Simulation summary

We ran r²SCAN+U and HSE06 on Na3CrF6 (P21/c) and found that its highest polar longitudinal frequency is 621 cm-1.

We ran r²SCAN and r²SCAN+rVV10 on Al2SbP (P-4m2) and found that its highest polar longitudinal frequency is 426 cm-1.

We ran DFT-r2SCAN on HfNiGe (F4̄3m, no. 216) and found that its highest polar longitudinal frequency is 274 cm-1.

When NaNbSe2 (P63/mmc) is calculated with DFT-r2SCAN, the highest polar longitudinal frequency is 310 cm-1.

We ran DFT-r2SCAN on MgMoO₄ (magnesium molybdate) (Cmcm, no. 63) and found that its highest polar longitudinal frequency is 1010 cm-1.

When SmAlO₃ (samarium orthoaluminate) (Pnma, no. 62) is calculated with DFT-r2SCAN, the highest polar longitudinal frequency is 754 cm-1.

When Cs₂NaC₆N₉ (P6₃/m, no. 176) is calculated with DFT-r2SCAN, the highest polar longitudinal frequency is 2314 cm-1.

We ran DFT-r2SCAN on MgV2O6 (C2/m) and found that its highest polar longitudinal frequency is 1068 cm-1.

When CuAuAl2O4 (P-6m2) is calculated with DFT-r2SCAN, the highest polar longitudinal frequency is 851 cm-1.

When orthorhombic perovskite cesium lead trichloride is calculated with r²SCAN and r²SCAN+rVV10, the highest polar longitudinal frequency is 221 cm-1.

We ran r²SCAN and r²SCAN+rVV10 on ordered Bi₂Te₂.₅S₀.₅ (Cm, no. 8) and found that its highest polar longitudinal frequency is 218 cm-1.

When Li₂BaSiO₄ (lithium barium orthosilicate) (P6₃cm, no. 185) is calculated with DFT-r2SCAN, the highest polar longitudinal frequency is 988 cm-1.

We ran DFT-r2SCAN on MgSnN₂ (magnesium tin nitride) (I4̄2d, no. 122) and found that its highest polar longitudinal frequency is 707 cm-1.

We ran r²SCAN and PBEsol+U on Li₂CoSnS₄ (Pc, no. 7) and found that its highest polar longitudinal frequency is 410 cm-1.

When Er2Cu(SO4)2(TeO3)2 (P-1) is calculated with r²SCAN and HSE06, the highest polar longitudinal frequency is 1252 cm-1.

When BaSb₂S₄ (P2₁/c, no. 14) is calculated with r²SCAN and r²SCAN+rVV10, the highest polar longitudinal frequency is 350 cm-1.

We ran DFT-r2SCAN on half-Heusler TiCoAs and found that its highest polar longitudinal frequency is 361 cm-1.

When GaRhF₆ (R3̄, no. 148) is calculated with DFT-r2SCAN, the highest polar longitudinal frequency is 650 cm-1.

We ran DFT-r2SCAN on PbZr₃O₈ (I4̄2m, no. 121) and found that its highest polar longitudinal frequency is 702 cm-1.

When CdZnSeS (P3m1, no. 156) is calculated with DFT-r2SCAN, the highest polar longitudinal frequency is 305 cm-1.

When Ca₄DyO(BO₃)₃ (Cm, no. 8) is calculated with DFT-r2SCAN, the highest polar longitudinal frequency is 1365 cm-1.

When Rb₃V₂Br₉ (P6₃/mmc, no. 194) is calculated with r²SCAN+U+rVV10 and HSE06, the highest polar longitudinal frequency is 301 cm-1.

We ran r²SCAN and HSE06 on Ba₃Ir₂O₉ (R3̄c, no. 167) and found that its highest polar longitudinal frequency is 749 cm-1.

When Ag₂HgSiSe₃S (Cm, no. 8) is calculated with r²SCAN and r²SCAN+rVV10, the highest polar longitudinal frequency is 530 cm-1.

When Ni9O10 (P-1) is calculated with r²SCAN+U and HSE06, the highest polar longitudinal frequency is 626 cm-1.

We ran DFT-r2SCAN on Sr₂AlVO₆ (Fm3̄m, no. 225) and found that its highest polar longitudinal frequency is 748 cm-1.

We ran r²SCAN and r²SCAN+rVV10 on Sr₃P₂S₈ (R3̄c, no. 167) and found that its highest polar longitudinal frequency is 587 cm-1.

We ran r²SCAN and HSE06 on CaMnOSe (Cmc2₁, no. 36) and found that its highest polar longitudinal frequency is 570 cm-1.

When ordered MgTe₀.₇₅Se₀.₂₅ (P4̄m2, no. 115) is calculated with r²SCAN and r²SCAN+rVV10, the highest polar longitudinal frequency is 305 cm-1.

When Cu₂MgF₆ (Pnnm, no. 58) is calculated with r²SCAN and HSE06, the highest polar longitudinal frequency is 629 cm-1.

We ran r²SCAN+U and HSE06 on MgNi2F6 (P-31m) and found that its highest polar longitudinal frequency is 559 cm-1.

When V₂O₃ (vanadium trioxide) (P1̄, no. 2) is calculated with r²SCAN+U and HSE06, the highest polar longitudinal frequency is 731 cm-1.